Calculated properties

formula, space group, case, functional, remark, ballistic-limit conductance (chemical potential shift Δμ = -0.2 eV) [G₀], ballistic-limit conductance (chemical potential shift Δμ = -0.1 eV) [G₀], ballistic-limit conductance (chemical potential shift Δμ = +0.1 eV) [G₀], ballistic-limit conductance (chemical potential shift Δμ = +0.2 eV) [G₀]
ScAl, Pm-3m, "free-standing 0.64 nm diameter [110] nanowire, 8 atoms per repeat, as Al4Sc4, 300 K, current along the wire", PBEsol on rescaled r2SCAN geometries, not checked against measurements, 4.53, 4.68, 4.02, 3.08
nickel (Ni), No. 225, "suspended 0.61 nm diameter [110]-oriented nanowire, 7 atoms per unit cell, T = 300 K, transport along the wire axis", GGA-PBEsol, not checked against measurements, 7.14, 7.63, 8.40, 6.81